{"formula": "α-quartz silica", "case": "interstitial F atom (Fᵢ), N↑ − N↓ equivalent to 0 μB at q = +1 and 1 μB at q = 0, higher-lying local minimum at q = +1", "xc": "HISS", "remark": "the same atoms are lower as another defect; one vibration describes it poorly; from an extrapolated curve; such values missed their lab check", "HR factor, q = +1, starting at the q = 0 geometry": 90}